DFT results

At the HSE06 level, CaMgPtGaO6 (R3, rhombohedral) shows a volume of 10.8 Å³ per atom.